Computed values

[r2SCAN on HSE06 geometries] m-hafnium oxide, tantalum dopant on a hafnium site adjacent to a carbon dopant on an oxygen site, charge 0, spin 1/2, on the O site with 4 Hf at a mean 2.20 Å, about C1 symmetry, nucleus: O with 3 Hf at 2.14 to 2.24 Å and 1 Ta at 2.22 Å, 2.53 Å from the atom with the most spin (remark: this charge is never the stable one; in a test radical the isotropic part was over 25% off the all-electron value): a_iso(¹⁷O) = -29.7 MHz, axial component of the ¹⁷O hyperfine tensor, (A∥ − A_iso)/2 = -10.2 MHz
[PW6B95-D3(BJ)//ωB97X-D3(BJ)] gas-phase abstraction ScCp2Cl + CH3 → ScCp2 + CH3Cl (remark: the same calculation in ωB97M-V missed its lab check on activation energies; the saddle lies below the separated products): enthalpy barrier at 298 K with respect to the free reactants on the doublet potential energy surface = 89.1 kJ/mol
[rev-vdW-DF2] α-cristobalite SiO2(101) surface with 4.9 single silanol groups per nm², band of the rock of CH3 bonded to N (mixed with the antisymmetric N-C stretch of CH3 bonded to N; the 3rd highest in wavenumber of 3 such; 6 modes per cell) at the reacting site after the step O-H* + HfCp(NMe2)3 → O-Hf(NMe2)3* + CpH, cell covering 1.6 square nanometres (remark: such values missed their lab check in r2SCAN+rVV10; the product may have lower forms): intensity-weighted centroid of the harmonic frequencies = 1036 cm-1
[HISS + transition-state theory with r2SCAN prefactors] interstitial H in amorphous In-Si-O with an In/Si atomic ratio of 14/1, 152-atom cell, configuration 5 (remark: a learned potential made the glass; the activation energy is too high, to judge by measurements on In-Ga-Zn oxides): Arrhenius Ea of defect diffusivity D, charge +1, 100–400 °C = 1.38 eV, log D0 (base 10, D0 in cm²/s) from the Arrhenius relation D = D0 exp(-Ea/kT), q = +1, 100 to 400 °C = -1.7
[DD-r2SCAN] silicon, substitutional boron impurity adjacent to a substitutional gold impurity, total magnetic moment 2 μB for q = 0 and 3 μB for q = -1 (remark: the spin is unsure; the pair isn't bound at some charges; from an extrapolated curve; such barriers missed their lab check, and real ones can be far lower): classical hole trapping barrier from configuration-coordinate potential energy curves, defect charge -1 before capture = 0.72 eV
[optB88-vdW//rev-vdW-DF2] Al(CH3)2Cl2(ads) → Al(CH3)Cl2(ads) + CH3(ads) on η2-phase CuAl(001), Al/Cu-terminated, Miller indices referred to axes b < c < a (remark: the same calculation in rev-vdW-DF2 missed its lab check): activation energy (Ea) relative to the adsorbed reactant state = 0.46 eV
[DD-PBE0 on HSE06 geometries] monoclinic zirconia, niobium dopant on a zirconium site adjacent to a lanthanum dopant on a zirconium site, charge -1, spin 1/2, about C1 symmetry, nucleus: O with 1 Nb at 2.15 Å and 3 Zr at 2.16 to 2.27 Å, 2.15 Å from the atom with the most spin: a_iso(¹⁷O) = 1.42 MHz, axial component of the ¹⁷O hyperfine tensor, (A∥ − A_iso)/2 = -3.04 MHz, CQ(¹⁷O) = -1.03 MHz, Voronoi atomic spin population ρ = 0.026 electrons
[RPBE + transition-state theory with a kT/h prefactor] ordinary bond between two As atoms in the near-interface region of Al2O3 on (001)-oriented, As-terminated GaAs, 1.5 Å into the GaAs from interface 2, the lower As-terminated (001) face of GaAs against Al2O3, total charge 0, reaction: among the atoms of As-As + H2, a step that breaks As-As, As-H, As-H, O-Al and Al-H and forms As-H, As-H and As-H (remark: one path at one site in one model; a more direct path may be much lower; more than one step, with one saddle converged; r2SCAN's zero-point terms may not suit the hybrids; not checked against measurements): log10(kf/s⁻¹) with zero-point energy correction at 125 °C = 2.7, log10(kf/s⁻¹) with zero-point energy correction at 400 °C = 7.1, common logarithm of the zero-point-corrected back-reaction rate in s⁻¹ at 125 °C = -0.5, common logarithm of the zero-point-corrected back-reaction rate in s⁻¹ at 400 °C = 5.2
[DD-RSH-CAM] triclinic Ge4Se3S (P-1), tungsten dopant on a germanium site, ordered alloy, 2i site coordinated by 1 S and 2 Se, mean distance 2.53 Å: emission FWHM at 300 K for hole capture in charge state 0 = 0.29 eV
[ωB97X-D3(BJ)] gas-phase reaction of Ir(Me-amd)(CO)2 with CH3CH2I by oxidative addition to form Ir(Me-amd)(C2H5)I(CO)2, Me-amd: N,N'-dimethylacetamidinate: entropy of the singlet transition state relative to the separated reactants at 298 K and 1 bar = -183.5 J/(mol K), change in zero-point energy on going from the free reactants to the singlet transition state = -1.3 kJ/mol
[rev-vdW-DF2] CH3 adsorbate on Ir(211) precovered with ethylcyclopentadienyl at an areal density of 1.6 nm⁻², 1.82 nm² of surface per periodic cell (remark: this method missed its lab check on clean surfaces; the clean surface's cell may differ in width): change in adsorption energy relative to the clean surface (positive = weaker binding) = 0.11 eV
[HSE06] an N vacancy near the interface of pseudomorphic Al0.5Ga0.5N on GaN(0001), 4.2 Å into the GaN from interface 1, the Ga face, (0001), of GaN against Al0.5Ga0.5N, at a site bonded to 4 Ga (remark: one site in one model; shallow levels aren't counted): q(EF = E_VBM), GaN = 3 e, stable charge q at the GaN conduction-band edge Fermi level position = -1 e